Computed values

Compound; Symmetry; System; Functional; Remark; Result
bare cubic TaN(100), distorted; -; "surface N atom (bonded to 2 Ta, and to P of the adsorbate; 0.9 Å above the adsorbate-free surface's top heavy atom) beside reacted PCl3 (split into P (on N and Ta) and 3 × Cl (on Ta)), coverage 0.65 per nm²"; RPBE ΔSCF on r²SCAN+rVV10 geometries; "its lab check passed, but had no case like this; the thin slab distorts; the surface is metastable, as it has a lower form; the slab is probably too thin, so it may be 0.4 eV off; other products may be lower"; "core-level N 1s binding energy (from the Fermi level, calibrated to one measured line) 396.89 eV; core-level N 1s binding-energy shift (relative to the substrate's own line) -1.56 eV"
ZrSiO4; I41/amd; vacancy of O next to a vacancy of O, charge +1, spin 1/2, about C2v symmetry, nucleus: Si with 2 O at 1.65 Å, with the most spin; HSE06; -; "net spin on the atom (in its Voronoi cell) 0.360 electrons; net s spin on the atom (in its PAW sphere) -0.005 electrons; net p spin on the atom (in its PAW sphere) 0.081 electrons; net d spin on the atom (in its PAW sphere) 0.010 electrons"
product-complex minimum on the gas-phase potential energy surface for the protolysis NbH₃Cl₂ + H₂ → NbH₄Cl + HCl; -; singlet state; r²SCAN-D4//ωB97X-D3(BJ); not checked against measurements; enthalpy at 298 K relative to the separated reactants 156.4 kJ/mol
bare monoclinic ZrO2(001); -; "surface O atom (bonded to 2 Zr, and to Si of the adsorbate; 0.1 Å above the adsorbate-free surface's top heavy atom) beside reacted SiMe3Cl (split into C3H9Si (on O) and Cl (on Zr)), coverage 0.93 per nm²"; r²SCAN+rVV10; "the surface is metastable, as it has a lower form; other products may be lower"; "shortest bond length O-Zr 2.09 Å; longest bond length O-Zr 2.29 Å; bond length O-Si (to the adsorbate) 1.69 Å"
zinc-blende GaAs; -; Ga-site Sb, total magnetic moment 1 μB for q = +1 and 0 μB for q = 0; DD-r²SCAN + one-dimensional multiphonon theory with HSE06 coupling; such values missed their lab check badly, and real capture can be far faster; direct multiphonon capture cross-section at 300 K (electron capture at charge +1) 5.6e-14 cm²
orthorhombic HfO₂; Pca2₁; Hf-site Ti adjacent to Hf-site Al, charge 0, spin 1/2, about C1 symmetry, nucleus: Hf with 7 O at 2.05 to 2.29 Å, 3.57 Å from the atom with the most spin; HSE06; "a lower, rearranged state exists; the electron may be partly the host's own; the isotropic part lacks core polarization"; "isotropic ¹⁷⁷Hf hyperfine coupling a -7.58 MHz; axial ¹⁷⁷Hf hyperfine coupling b (A∥ = a + 2b) 0.35 MHz"
hydroxylated alpha-phase Al₂O₃ (0001) with 15.3 × 10¹⁴ bridging OH groups per cm²; -; "C atom (in a molecule with no bond to the surface; bonded to 3 H and Si; one of 3 alike) of intact adsorbed SiMe3(NMe2), adsorbate coverage of 0.73 per nm²"; r²SCAN ΔSCF on r²SCAN+rVV10 geometries; its lab check passed, but had no case like this; core-level C 1s binding energy (from the vacuum level of the adsorbate-free surface, calibrated to one measured line) 288.87 eV
single W adatom on Ta(110) with Zn in a quarter of its top layer; -; -; r²SCAN+rVV10; the added element's arrangement is assumed; "distance to the nearest Ta atom (at the easiest hop's saddle) 2.38 Å; height above the clean surface's outermost atom (at the easiest hop's saddle) 1.62 Å; Bader charge (at the easiest hop's saddle) -0.46 e; magnitude of its Hirshfeld spin moment (at the easiest hop's saddle) 0.57 μB"
the aqueous reaction HCl + Sn(OH)(OSnOH) → SnCl(OH) + Sn(OH)2; -; undissociated molecules at 1 mol/L in pure water, no explicit solvent; PBE0-D3(BJ)/SMD//B3LYP-D4; checked against only a few measurements; Gibbs energy of reaction at 25 °C -82.9 kJ/mol
amorphous Ga-Zn oxide (Ga:Zn = 1:5); -; "O atom (bonded to 4 Zn; 3.37 Å from the defect) at an O vacancy (charge +2; the missing O was bonded to 1 Ga and 3 Zn; nearest metals Zn at 1.8 Å, Zn at 2.1 Å, Zn at 2.3 Å, Ga at 2.5 Å and Zn at 3.2 Å)"; LAK on r²SCAN geometries; "such values missed their lab check; a learned potential made the glass"; quadrupole coupling C_Q of ¹⁷O 2.48 MHz
β-Si₃N₄; -; Si-site Pb, charge -1, spin 1/2, about Cs symmetry, nucleus: Si with 4 N at 1.66 to 1.76 Å, 3.22 Å from the atom with the most spin, mean of 2 alike; r²SCAN on HSE06 geometries; this charge is never the stable one; net spin on the atom (in its Voronoi cell) 0.006 electrons
tetragonal GeO₂; -; O-site N, spin-polarized, total moment 1 μB at charge state +4 and 0 μB at charge state +3, not the lowest-energy structure but a metastable one at charge state +3; DD-r²SCAN; "it has rearranged away from the named sites; the same atoms are lower as another defect; one charge is never the lowest (negative U); from an extrapolated curve; such barriers missed their lab check, and real ones can be far lower"; classical capture barrier from the configuration-coordinate curves (electron capture at charge +4) 0.41 eV
CH₃OH(ads) → CH₃(ads) + OH(ads) on EtCp-precovered Ru(101̄5) (1.8 (EtCp) per nm²); -; 1.69 nm² surface supercell; optB88-vdW//rev-vdW-DF2; not checked against measurements; reaction energy (each species adsorbed separately) -1.32 eV
hexagonal GaN; -; Ga-site Mn adjacent to N-site As, charge +2, spin 1, about C3v symmetry, nucleus: N with 1 Mn at 1.81 Å and 3 Ga at 2.01 to 2.03 Å, 1.81 Å from the atom with the most spin, mean of 3 alike; HSE06; -; net p spin on the atom (in its PAW sphere) -0.083 electrons
vacancy-compensated Lu-doped Pca2₁ ZrO₂, Lu on 6.25% of cation sites and vacancies on 1.56% of O sites; -; epitaxial constraint: polar phase (001), biaxial strain -2%, orientation of lowest energy for this phase, 1 SQS, Zr₃₀Lu₂O₆₃; HSE06 on r²SCAN+rVV10 geometries; not checked against measurements; energy relative to the polar Pca21 film -22.6 meV per formula unit
F-43m AlAs containing 3.4×10²⁰ cm⁻³ of Be_Al defects (1.56% of Al sites); -; periodically doped with neutral impurities, r2SCAN cell parameters from before doping, excluding SOC; TASK on r²SCAN geometries; not checked against measurements; "shift of the valence band edge on doping (aligned at the host's cores) 0.061 eV; spectral weight kept by the valence band edge 96 %; share of the valence band edge on Be 0.7 %; shift of the conduction band edge on doping (aligned at the host's cores) 0.037 eV; spectral weight kept by the conduction band edge 100 %; share of the conduction band edge on Be 0.4 %"
α-cristobalite SiO₂(101) with a single-silanol density of 4.9 nm⁻²; -; band of the antisymmetric C-H stretch of CH3 bonded to Si (6 modes per cell) at the reacting site before the step O-SiMe3* + AlCl3 → O-AlCl2* + SiMe3Cl (earlier: SiMe3(NMe2) binds at O-H and loses NMe2 as HNMe2), 1.6 nm² supercell; rev-vdW-DF2; such values missed their lab check in r2SCAN+rVV10; harmonic wavenumber (intensity-weighted mean) 3010 cm-1
amorphous ternary oxide containing indium and gallium in a mole ratio of 1 to 1; -; Ga atom (bonded to 5 O at 1.86 to 2.12 Å), defect-free, melt-quenched sample 5; HSE06 on r²SCAN geometries; "such values missed their lab check; a learned potential made the glass"; quadrupole coupling C_Q of ⁷¹Ga -17.5 MHz
tetragonal perovskite TiBaO₃; -; O-site Cl, Wyckoff position 1b, coordinated by 2 Ti at an average distance of 2.05 Å, chemical potentials referenced to the elemental phases (Δμ_i = 0); HSE06; "the perfect host is probably unstable at 0 K; not checked against measurements"; formation energy with Fermi level at valence band top (charge +1) 0.11 eV
Si₀.₅Ge₀.₅(100) with OH bonded to each dimer's Si and H bonded to its Ge, alternating from side to side along the dimer row; -; "band of the Si-O stretch of OH bonded to Si (mixed with the bend of OH bonded to Si; motion of the slab's own bonds; the higher in wavenumber of 2 such; 3 modes per cell) at the reacting site before the step O-H* + HfCl4 → O-HfCl3* + HCl, 1.2 nm² supercell"; r²SCAN+rVV10; "not checked against measurements; one random arrangement of the alloy"; infrared intensity (per cell, field normal to the surface) 8.1 km/mol
the reaction AlH2(Cp)* → AlH(Cp)* + H* on Al-terminated Ni2Al3(10-11); -; -; rev-vdW-DF2; this method missed its lab check; energy of the transition state relative to the gas-phase reactant -1.81 eV
single Ag adatom on 1.5% biaxially tensile-strained Cu(111); -; -; PBEsol; not checked against measurements; hopping diffusion barrier in the easiest direction 0.049 eV
amorphous In-Zn oxide (In:Zn = 1:5); -; "O atom (bonded to 2 In and 2 Zn; 3.04 Å from the defect) at an O vacancy (charge 0; the missing O was bonded to 4 Zn; nearest metals Zn at 1.6 Å, Zn at 1.8 Å, Zn at 1.8 Å, Zn at 2.2 Å and Zn at 2.7 Å)"; r²SCAN; "not checked against measurements; a learned potential made the glass; it may ionize in a larger cell; with the core hole its sign may differ"; "initial-state O 1s binding-energy shift (relative to its element's mean in the defect-free film) 0.13 eV; initial-state O 1s binding-energy shift (relative to the same atom without the defect) 0.22 eV"
HfSiO4; I41/amd; Co on Hf's site, charge +1, spin 3, about C1 symmetry, nucleus: Co with 5 O at 1.93 to 2.13 Å, part of the defect and with the most spin; HSE06; "not checked against measurements; a lower, rearranged state exists; the ground state is unsure"; "quadrupole coupling eQVzz/h of ⁵⁹Co 201 MHz; field-gradient asymmetry η 0.55"